Computed values

DFT-PBEsol gives the CdSnO2 (001) surface (P2_1/m, #11) (15.3 Å film) an ionisation energy of 5.39 eV.